At the r²SCAN+rVV10 level, La₄SrTe₅ [#139] shows a band centre from the Fermi level (filled shells, Te 5p) of -3.93 eV. According to r²SCAN, C₁₈H₁₆F₄N₂ [#2] has a r2SCAN gap without the coupling of 3.33 eV.